Compound  Case  Method  Log10 of the forward rate constant in s⁻¹ (200 °C)  Log10 of the forward rate constant in s⁻¹ (300 °C)  Log10 of the forward rate constant in s⁻¹ (400 °C)  Log10 of the backward rate constant in s⁻¹ (300 °C, per site at unit coverages)
the reaction HCHO* → HCO* + H* on Ir(111) precovered with 2.5 Me-amd per nm²  1.61 nm² cell, Me-amd: N,N'-dimethylacetamidinate  harmonic transition-state theory on RPBE//rev-vdW-DF2  11.9  12.0  12.1  6.2